Computed values

Calculations on Rb2PdH6 (Fm-3m) (-0.8% uniaxial strain along [110]) with r²SCAN yield a cell volume per atom of 17.2 Å3/atom.
With r2SCAN+SOC, we obtain for Sb<sub>4</sub>SnTl<sub>2</sub>Zn (I-42m, no. 121) an electronic density of states near the Fermi level (within about 0.2 eV) of 0.044 states/eV per atom.
Calculations on NbPd<sub>8</sub>V (Cmmm, no. 65) with r²SCAN yield an electronic density of states near the Fermi level (within about 0.2 eV) of 0.963 states/eV per atom.
With HSE, we obtain for Ba2SrO3 (Cmcm) (at 3 GPa) a calculated E<sub>g</sub>^dir of 4.066 eV.
With rMS-RPBEl, we obtain for Ti4ZnInN2 (P-6m2) an electronic density of states near the Fermi level (within about 0.2 eV) of 0.459 states/eV per atom.
With GGA-PBEsol, we obtain for Mg₂AuCu (P4/mmm) an incompressibility of 86 GPa.
With HSE, we obtain for ordered In<sub>0.25</sub>Al<sub>0.75</sub>As (P3m1, no. 156) a calculated E<sub>g</sub>^dir of 1.804 eV.
Calculations on Br<sub>6</sub>In<sub>2</sub>RbY (R3, no. 146) with GGA-PBEsol yield an E<sub>f</sub> of -1.48 eV per atom.
Calculations on Al<sub>2</sub>PdRu (Fm-3m, no. 225) with optB88-vdW yield an E<sub>f</sub> of -0.77 eV per atom.
With HSE, we obtain for N<sub>3</sub>Y<sub>2</sub>Zr (P-3m1, no. 164) (at a pressure of 8 GPa) a cell volume per atom of 13.0 Å3/atom.
Calculations on Ba2Cd2Au4ZnHg (C222) with HISS yield a calculated band gap of 0.00 eV.
Calculations on Mo<sub>3</sub>S<sub>3</sub>SeTe<sub>2</sub> (Cm, no. 8) with rVV10 yield a conduction-band effective mass of 0.77 mₑ.